{"compound": "a free-standing (010) film of 6 cation layers cut from polar orthorhombic (Pca21) ZrO2", "system": "polar axis c, 2×1 cell, bare, doped with 1 Ge for Zr per 54 Å² cell, dopants in the outermost cation layer", "method": "LDA on r2SCAN+rVV10 geometries", "remark": "the same calculation in r2SCAN+rVV10 missed its lab check", "segregation energy from the film's middle (negative if favorable) [eV per Ge]": -0.521}